| Crystal | Symmetry | Case | measured | Functional | Remark | Formation enthalpy [eV atom⁻¹] |
|---|---|---|---|---|---|---|
| K₂SbNbO₆ | Pm, #6 | - | - | DFT-PBEsol | doubtful: it relaxed to a cell whose proportions differ from the given one's by over 8% | -2.1 |
| Sn₂CSi | R3m, #160 | - | - | DFT (LDA) | doubtful: it includes the strain energy of another functional's geometry | 0.6 |
| CaCd2Sb2 | P-3m1 | - | - | PET-OMAD-S (machine-learned potential) | - | -0.5 |
| PrB₆ | Pm3̄m, #221 | - | - | MACE-MPA-0 (machine-learned potential) | not the ground state | -0.5 |
| HfZrNbN₃ | P3m1, #156 | - | - | DFT-r2SCAN | - | -1.7 |
| HfWCN | P4/mmm, #123 | - | - | PET-MAD-S 1.6 (machine-learned potential) | - | -0.7 |
| Pt6ZnIn | P4/mmm | - | - | DFT-PBEsol | doubtful: it includes the strain energy of another functional's geometry | -0.3 |
| BiPbO₂ | P6₃/mmc, #194 | - | - | DFT (LDA) | doubtful: it includes the strain energy of another functional's geometry | -1.0 |
| 4H-SiC | - | initialized in the P63mc phase | formation enthalpy = -66.6 kJ/mol, or -0.345 eV/atom (4H) | DFT-r2SCAN | - | -0.4 |
| β-quartz SiO₂ | - | - | SiO2 (alpha, P3121): formation enthalpy = -910.94 kJ/mol (298 K) | DFT (LDA) | doubtful: it includes the strain energy of another functional's geometry | -3.2 |
| V13Co3 | P4/mmm | - | - | SCAN | doubtful: it includes the strain energy of another functional's geometry | -0.1 |
| Sc₄YN₅ | R3̄m, #166 | - | - | DFT-r2SCAN | - | -2.1 |
| TaVO₅ | P2/m, #10 | - | - | SCAN | doubtful: it includes the strain energy of another functional's geometry | -2.7 |
| PtBi | Pm-3m | - | - | DFT-PBE | doubtful: it includes the strain energy of another functional's geometry | 0.0 |
| Pb₂SSe | - | ultrathin sheet | - | DFT-PBEsol | - | -0.4 |
| NbRu₂IrO₈ | Imm2, #44 | - | - | DFT-r2SCAN | - | -1.6 |
| NbSn₂S₆ | P3̄m1, #164 | - | - | DFT-r2SCAN | doubtful: it includes the strain energy of another functional's geometry | -0.7 |
| Cu₆InSn | Pmm2, #25 | - | - | DFT-PBE | - | 0.3 |
| Pb₃CdTe₄ | R3̄m, #166 | - | - | DFT-PBE | doubtful: it includes the strain energy of another functional's geometry | -0.4 |
| AuAlSb₄O₁₂ | P2/m, #10 | - | - | DFT-r2SCAN | doubtful: it includes the strain energy of another functional's geometry | -1.4 |
| CrFeCl4 | Cm | - | - | rev-vdW-DF2 | - | -0.9 |
| V₂PO₅ | C2/c, #15 | - | - | PBE+U | - | -2.6 |
| Fe₉PtPd₂ | P4/mmm, #123 | - | - | rev-vdW-DF2 | doubtful: it includes the strain energy of another functional's geometry | 0.1 |
| RuCo₃N | C2, #5 | - | - | PET-OMat-S (machine-learned potential) | - | 0.3 |
| Ge₄SSe₃ | Cm, #8 | - | - | PET-MAD-S 1.6 (machine-learned potential) | doubtful: it includes the strain energy of another functional's geometry | -0.2 |
| YInGa2Al2As6 | Cm | - | - | DFT (LDA) | - | -0.4 |
| MnFe₄B₂Si | I4/mcm, #140 | - | - | DFT-PBE | - | -0.4 |
| TiSnS3Se | P3m1 | - | - | DFT (LDA) | doubtful: it includes the strain energy of another functional's geometry | -0.9 |
| Ti₇IrSi₈ | Pm, #6 | - | - | DFT-PBEsol | - | -0.8 |
| HgSnSTe | R3m | - | - | DFT-PBE | - | -0.1 |
| Cd₂Bi | P6/mmm, #191 | - | - | DFT-PBEsol | doubtful: it includes the strain energy of another functional's geometry | 0.1 |
| Sr₂PbTiO₆ | Fm3̄m, #225 | - | - | rSCAN | doubtful: it includes the strain energy of another functional's geometry | -2.7 |